DFT results

The (0001) surface of CaMg2P2 (P-3m1) was studied in DFT (r2SCAN), where its surface energy σ equals 0.77 J/m².
Within DFT (r2SCAN), the (10-1) surface of eta2-CuAl (C2/m) is found to have a surface energy σ of 1.45 J/m².
The (110) surface of Bi2(SeO3)2(SeO4) (C2/c) was studied in r2SCAN+rVV10, where its surface energy σ equals 0.45 J/m².
The (100) surface of HfZn2Al intermetallic (P4/mmm) was studied in DFT (PBEsol), where its surface energy σ equals 2.00 J/m².
The (22-1) surface of Ce2Cu2Zn intermetallic (C2/m) was studied in DFT (r2SCAN), where its surface energy σ equals 1.07 J/m².
Within DFT (r2SCAN), the (211) surface of L12 TiPd3 (Pm-3m) is found to have a surface energy σ of 1.99 J/m².
The (11-20) surface of WC-type zirconium monosulfide (P-6m2) was studied in r2SCAN+rVV10, where its surface energy σ equals 2.09 J/m².
Within DFT (r2SCAN), the (10-10) surface of KNaBi2Ti4O12 (R3) is found to have a surface energy σ of 0.97 J/m².
The (001) surface of praseodymium oxytelluride (I4/mmm) was studied in DFT (r2SCAN) (remark: may be polar), where its surface energy σ equals 1.63 J/m².
Within r2SCAN+rVV10, the (0001) surface of Sb4As2Se3 (P-3m1) is found to have a surface energy σ of 0.17 J/m².
The (310) surface of BaRh4As12 (Im-3) was studied in r2SCAN+rVV10, where its surface energy σ equals 1.09 J/m².
Within DFT (r2SCAN), the (11-20) surface of gallium vanadium oxide Ga2V3O8 (P63mc) is found to have a surface energy σ of 1.53 J/m².
The (110) surface of NaScGe2O6 pyroxene was studied in DFT (r2SCAN), where its surface energy σ equals 0.87 J/m².
Within DFT (r2SCAN), the (10-17) surface of Zr2BN (R-3m) is found to have a surface energy σ of 2.18 J/m².
The (310) surface of TiTc (Pm-3m) was studied in DFT (r2SCAN), where its surface energy σ equals 2.82 J/m².
Within DFT (r2SCAN), the (10-1) surface of cadmium pyroborate (P-1) is found to have a surface energy σ of 0.61 J/m².